First-principles data

GGA-PBEsol run on SnSi4C5 (space group R3m), biaxially strained by +0.75% in the (10-10) plane finished: reciprocal of the direction-averaged inverse hole effective mass = 0.593 m_0, energy relative to the unstrained structure = 1.868 meV atom⁻¹, average in-plane stress (tensile positive) = 3.544 GPa
optB88-vdW run on Sc2GaAlO6 (space group Cm) (remark: doubtful) finished: reciprocal of the direction-averaged inverse hole effective mass = 1.981 m_0
LDA run on ScGe2SbSe5 (space group P3m1) finished: reciprocal of the direction-averaged inverse hole effective mass = 0.723 m_0
GGA-PBEsol run on AgAlPt3O8 (space group R3m), biaxially strained by +1% in the (0001) plane (remark: doubtful) finished: reciprocal of the direction-averaged inverse hole effective mass = 5.834 m_0
SCAN run on InSc3Al2N6 (space group P3m1) finished: reciprocal of the direction-averaged inverse hole effective mass = 0.642 m_0
r²SCAN run on rock salt sodium iodide, -4.5% [111] uniaxial strain, lateral dimensions fixed finished: reciprocal of the direction-averaged inverse hole effective mass = 0.771 m_0, energy relative to the unstrained structure = 6.526 meV atom⁻¹, uniaxial stress (tension positive) = -1.363 GPa
r²SCAN+D3(BJ) run on In3GaSe4 (space group P3m1), +0.5% [0001] uniaxial strain finished: reciprocal of the direction-averaged inverse hole effective mass = 0.220 m_0
PBE+U run on MgCd2Zn3Se6 (space group P31m) finished: reciprocal of the direction-averaged inverse hole effective mass = 0.358 m_0
GGA-PBE run on YSc2AlN4 (space group Cccm) finished: reciprocal of the direction-averaged inverse hole effective mass = 0.345 m_0, relative energy E_rel (reference: I4/mmm ordering) = 25.01 meV atom⁻¹
optB88-vdW run on Pb2TiSnO6 (space group Pmm2) finished: reciprocal of the direction-averaged inverse hole effective mass = 0.624 m_0
GGA-PBE run on GeSiN2O (space group P21), +0.75% biaxial strain in the (100) plane (remark: doubtful) finished: reciprocal of the direction-averaged inverse hole effective mass = 6.914 m_0
GGA-PBEsol run on Li8PbO6 (space group R-3) (remark: doubtful) finished: reciprocal of the direction-averaged inverse hole effective mass = 1.521 m_0
LDA run on CsKMgSe2 (space group P-4m2) finished: reciprocal of the direction-averaged inverse hole effective mass = 1.247 m_0
GGA-PBEsol run on LiAgTaNbO6 (space group R3), +2% [1-100] uniaxial strain (remark: doubtful) finished: reciprocal of the direction-averaged inverse hole effective mass = 1.763 m_0
GGA-PBE run on Rb2Al2SO3 (space group R-3m) (remark: doubtful) finished: reciprocal of the direction-averaged inverse hole effective mass = 1.791 m_0
LDA run on GaAlN2 (space group Cm), -0.5% [010] uniaxial strain finished: reciprocal of the direction-averaged inverse hole effective mass = 0.623 m_0
rev-vdW-DF2 run on Ge4SSe3 (space group Pm), +1% [001] uniaxial strain, lateral dimensions fixed (remark: doubtful) finished: reciprocal of the direction-averaged inverse hole effective mass = 0.472 m_0
LDA run on cubic strontium stannate, -2% [111] uniaxial strain finished: reciprocal of the direction-averaged inverse hole effective mass = 1.013 m_0
r²SCAN run on Ga3AlAs4 (space group Amm2) finished: reciprocal of the direction-averaged inverse hole effective mass = 0.152 m_0
GGA-PBEsol run on Y2Sc2GaN5 (space group R3m), -1% biaxial strain in the (0001) plane finished: reciprocal of the direction-averaged inverse hole effective mass = 0.603 m_0, energy relative to the unstrained structure = 3.409 meV atom⁻¹, average in-plane stress (tensile positive) = -4.417 GPa
GGA-PBEsol run on YAl3O6 (space group R3) (remark: doubtful) finished: reciprocal of the direction-averaged inverse hole effective mass = 1.028 m_0
GGA-PBEsol run on BaAl2SnO6 (space group R32), at 2.5 GPa (remark: doubtful: the gap is so narrow that the bands may be inverted) finished: reciprocal of the direction-averaged inverse hole effective mass = 1.003 m_0
LDA run on YAlN2 (space group P3m1) finished: reciprocal of the direction-averaged inverse hole effective mass = 1.829 m_0
GGA-PBEsol run on M'-LuTaO4 (space group P2/c), -1% uniaxial strain along [010] finished: reciprocal of the direction-averaged inverse hole effective mass = 1.807 m_0, energy relative to the unstrained structure = 0.617 meV atom⁻¹, uniaxial stress (tension positive) = -1.418 GPa